revTPSS predicts that a neutral interstitial H atom in GeSi5C6 (space group P3m1) (48-atom cell, μi = μi(pure element)) (remark: doubtful: it includes the strain energy of another functional's geometry) has a formation energy of 2.63 eV.
PET-OMat-S (machine-learned potential) gives the neutral Ti vacancy (site 4 of 4) in ZrTiSiGe (space group Pm) (32-atom cell, μi = μi(pure element)) a formation energy of 2.38 eV.
MACE-MPA-0 (machine-learned potential) gives the neutral O vacancy (site 1 of 2) in ordered In1.5Al0.5O3 (space group R3) (40-atom cell, μi = μi(pure element)) a formation energy of 4.24 eV.
PBE+D3(BJ) predicts that neutral antisite Se on the Cl sublattice in Al2Se2ClBr (space group Pmm2) (24-atom supercell, -1.2% in-plane biaxial strain, (001)-oriented in the ordered crystal's frame, pure-element reservoirs) has a formation energy of 2.06 eV.
DFT (r2SCAN) predicts that a neutral Mn vacancy in CsCl-type MnHg (space group Pm-3m) (32-atom cell, Mn-rich) (remark: doubtful: it includes the strain energy of another functional's geometry) has a formation energy of 0.08 eV.
DFT (PBE) predicts that the neutral Cl vacancy (site 2 of 2) in CsRbO6Cl2 (space group R3m) (30-atom cell, μi = μi(pure element)) has a formation energy of 1.30 eV.
WC predicts that a neutral interstitial Cu atom in diamond cubic Si (space group Fd-3m) (32-atom cell, μi = μi(pure element)) (remark: doubtful: it includes the strain energy of another functional's geometry) has a formation energy of 1.40 eV.
PET-OMat-S (machine-learned potential) predicts that the neutral C vacancy in Ti4CN3 (space group R-3m) (32-atom cell, μi = μi(pure element)) has a formation energy of 1.03 eV.
PBE+D3(BJ) gives neutral antisite S on the Se sublattice (site 1 of 5) in ordered InSe0.625S0.375 (space group Pm) (32-atom cell, μi = μi(pure element)) a formation energy of -0.24 eV.
SevenNet-0 (machine-learned potential) gives neutral antisite Ga on the P sublattice in ordered GaP0.5Sb0.5 (space group P3m1) (36-atom cell, μi = μi(pure element)) a formation energy of 1.09 eV.
DFT (PBEsol) predicts that neutral antisite Pb on the Te sublattice (site 2 of 2) in ordered PbSe0.5Te0.5 (space group P-1) (24-atom cell, μi = μi(pure element)) has a formation energy of 2.08 eV.
DFT (PBE) gives the neutral C vacancy in 2H-SiC (C-rich chemical potentials, 36 atoms per supercell, biaxial ε∥ = +1.5% in (0001)) a formation energy of 4.76 eV.